{"compound": "H-covered InN(0001)", "system": "reaction H* → H(g) (desorption of a radical) at a surface In atom, H on three top atoms in four, 1.30 nm² cell", "method": "r2SCAN+rVV10", "remark": "not checked against measurements", "desorption energy [eV]": 2.53}
{"compound": "AlN(0001), with NH2 on three in four of the top Al atoms and NH3 on the rest", "system": "band of the wag of NH2 bonded to Al (mixed with the rock of NH2 bonded to Al; Al-N stretch of NH2 bonded to Al; the highest in wavenumber of 4 such; one mode per cell), 1.0 nm² cell", "method": "DFT (PBEsol)", "remark": "not checked against measurements; the slab has an unscreened polarization field; rough, from few k-points", "infrared intensity (per cell, summed over both in-plane directions) [km/mol]": 0.0}
{"compound": "diamond (111) (H-terminated apart from the reacting site)", "system": "reaction H(g) + SiH3* → SiH2* + H2(g) (abstraction by a radical) at a surface C atom, neighbouring C site occupied by H, cell area 0.88 nm²", "method": "rev-vdW-DF2//r2SCAN+rVV10", "remark": "r2SCAN+rVV10 missed its lab check on barriers", "activation barrier (from the adsorbed state) [eV]": 0.02, "transition-state energy (relative to the separated reactants) [eV]": -0.10, "reverse barrier (from the adsorbed products) [eV]": 0.85, "overall barrier (largest rise from any state to a later one, desorption included) [eV]": 0.05}
{"compound": "Nb5B6", "space_group": "Cmmm", "system": "with b the longer of the a and b axes", "method": "r2SCAN + Boltzmann transport", "remark": "this method missed its lab check", "phonon-limited resistivity at 373 K (along a) [μΩ cm]": 15.0, "phonon-limited resistivity at 373 K (along b) [μΩ cm]": 16.7, "phonon-limited resistivity at 373 K (along c) [μΩ cm]": 19.0, "phonon-limited resistivity at 373 K (averaged over directions) [μΩ cm]": 16.7}
{"compound": "rutile MgF2", "space_group": "P42/mnm", "system": "interstitial Pt", "method": "r2SCAN with HSE06 band edges", "remark": "a further charge may be stable; a lower state may be missing", "lowest stable charge [e]": -2}
{"compound": "monoclinic HfO2", "system": "niobium–zirconium defect pair (NbHf–ZrHf), charge 0, spin 1/2, about C1 symmetry, nucleus: O with 1 Nb at 2.00 Å and 2 Hf at 2.07 to 2.13 Å, 2.0 Å from the atom with the most spin", "method": "PBEsol on HSE06 geometries", "isotropic ¹⁷O hyperfine coupling a [MHz]": 4.21, "axial ¹⁷O hyperfine coupling b (A∥ = a + 2b) [MHz]": -3.54, "net spin on the atom (in its Voronoi cell) [electrons]": 0.031}
{"compound": "beta-Ga2O3", "space_group": "C2/m", "system": "substitutional lithium on the gallium site (LiGa), charge -1, spin 1/2, on the Ga site with 4 O at a mean 1.84 Å, about Cs symmetry, nucleus: Ga with 6 O at 1.84 to 2.13 Å, 4.3 Å from the atom with the most spin, mean of 2 alike", "method": "HSE06 hybrid DFT", "remark": "the isotropic part lacks core polarization", "isotropic ⁶⁹Ga hyperfine coupling a [MHz]": -3.25, "axial ⁶⁹Ga hyperfine coupling b (A∥ = a + 2b) [MHz]": 0.22}
{"compound": "reactant complex of the gas-phase ligand exchange ScCp2Cl + Al(CH3)3 → Sc(CH3)Cp2 + Al(CH3)2Cl", "system": "singlet state", "method": "PW6B95-D3(BJ)//ωB97X-D3(BJ)", "remark": "not checked against measurements", "enthalpy at 298 K relative to the separated reactants [kJ/mol]": -38.4}
{"compound": "pristine GaP(110)", "system": "reaction H2O(g) → OH* + H* (dissociative adsorption; OH goes to the Ga atom and H to the P atom) at two bonded surface atoms (bare Ga and bare P), simulation cell of area 1.25 nm²", "method": "HSE06-D3(BJ)//r2SCAN+rVV10", "remark": "its k-points omit Γ, so the gap may be too wide", "calculated gap of the thin slab with its surface states (before the step) [eV]": 2.34, "highest occupied level of the slab (before the step, relative to vacuum) [eV]": -6.03, "lowest unoccupied level of the slab (before the step, relative to vacuum) [eV]": -3.69, "calculated gap of the thin slab with its surface states (at the transition state) [eV]": 2.40, "calculated gap of the thin slab with its surface states (with the products adsorbed) [eV]": 2.39}
{"compound": "Ti substitutional at the Se site of freestanding single-layer InSe", "method": "r2SCAN+rVV10", "remark": "the same atoms are lower as another defect; a lower bound, as the guest's own compounds aren't counted; not checked against measurements", "formation energy when neutral (In-rich, with Ti from hcp Ti) [eV]": 2.67, "formation energy when neutral (Se-rich, with Ti from hcp Ti) [eV]": 3.86}
{"compound": "non-crystalline W72Si18C10", "system": "melt-quench model", "method": "r2SCAN on PBEsol geometries", "remark": "a learned potential made the glass", "density of states at the Fermi level [states/(eV atom)]": 0.50}
{"compound": "amorphous indium-gallium oxide (2:1 In:Ga)", "system": "In atom (bonded to 6 O; 2.38 Å from the defect) at an O vacancy (charge +2; the missing O was bonded to 2 In and 2 Ga; nearest metals Ga at 2.3 Å, Ga at 2.3 Å, In at 2.4 Å, In at 2.4 Å and In at 3.6 Å)", "method": "HSE06 on r2SCAN geometries", "remark": "such values missed their lab check, which had only other elements; a learned potential made the glass", "quadrupole coupling C_Q of ¹¹⁵In [MHz]": 197}
{"compound": "HfZrO4", "space_group": "Pc", "system": "F on O's site next to Ga on Hf's site, polar orthorhombic phase, Hf and Zr in alternate (001) planes, charge +1, spin 1/2, on the O site with 2 Hf and 1 Zr at a mean 2.11 Å, about C1 symmetry, nucleus: Hf with 7 O at 2.01 to 2.40 Å, 2.4 Å from the atom with the most spin", "method": "DD-PBE0 on HSE06 geometries", "remark": "a lower, rearranged state exists; the isotropic part lacks core polarization", "isotropic ¹⁷⁷Hf hyperfine coupling a [MHz]": -10.1, "axial ¹⁷⁷Hf hyperfine coupling b (A∥ = a + 2b) [MHz]": -0.65}
{"compound": "baddeleyite (ZrO2)", "system": "carbon–titanium defect pair (CO–TiZr), charge -1, spin 1/2, on the O site with 4 Zr at a mean 2.21 Å, about C1 symmetry, nucleus: Zr with 6 O at 2.04 to 2.32 Å and 1 C at 2.26 Å, 2.26 Å from the atom with the most spin", "method": "r2SCAN on HSE06 geometries", "remark": "not checked against measurements; this charge is never the stable one", "quadrupole coupling eQVzz/h of ⁹¹Zr [MHz]": -25.9}
{"compound": "amorphous gallium-zinc oxide (1:2 Ga:Zn)", "system": "O atom (neighbours Ga at 1.84 Å (which has 4 O), Ga at 1.88 Å (4 O), Zn at 1.95 Å (4 O)), quenched structure 4, no defects, broadening of 1 eV, energy axis shifted so the ZnO peak matches experiment", "method": "r2SCAN with half a core hole", "remark": "such values missed their lab check; a learned potential made the glass", "onset of the O K-edge absorption (where the cross-section reaches 0.25 Mb) [eV]": 532.78, "centroid of the O K-edge absorption (over 528 to 548 eV) [eV]": 538.96, "peak energy of the O K-edge absorption (the only peak) [eV]": 536.6}
{"compound": "OsAl", "space_group": "Pm-3m", "system": "substitutional nickel on the osmium site (NiOs), rich limits from the elemental reference phases or the onset of spontaneous vacancy formation, neglecting secondary compound phases", "method": "PBEsol on r2SCAN geometries", "remark": "not checked against measurements", "solution energy (Os-rich, Ni from bulk Ni) [eV]": -0.59, "solution energy (Al-rich, Ni from bulk Ni) [eV]": -1.30}